DFT results

reaction Mo(PhEt)2* + O* → Mo(PhEt)* + cyclo[C(CH2CH3)CHCH(O)CHCHCH]* on Mo(111), PhEt: ethylbenzene | optB88-vdW//rev-vdW-DF2 (remark: this method puts whole depositions too far uphill) | ΔE_rxn (species adsorbed separately): -2.34 eV
amorphous Al2O3 with 7.2 OH per nm², reaction OH* + BuCCH → C6H9* + H2O (BuCCH = 1-hexyne), 1.11 nm² cell, gas at 10 Pa | transition-state theory on HSE06-D3(BJ)//r2SCAN+rVV10 (remark: r2SCAN+rVV10 missed its lab check on sticking probabilities; one patch of a glass that a learned potential made; the slab has a lower form) | log10(k_−1/s⁻¹) for the reverse step at 250 °C: 11.1 | log10 of the reactive sticking probability at 250 °C: -12.8